First-principles data

Ta5Co in P4/mmm by PBEsol => electronic DOS in a window of about ±0.4 eV centered on the Fermi energy 1.008 states/eV per atom, maximum phonon frequency at Γ (simulation cell) 205.1 cm-1
YRhPt in Imma by r2SCAN => electronic DOS in a window of about ±0.2 eV centered on the Fermi energy 0.767 states/eV per atom, ħω_p (directional average) 4.176 eV, orientation-averaged ρλ product 12.50 10⁻¹⁶ Ω m²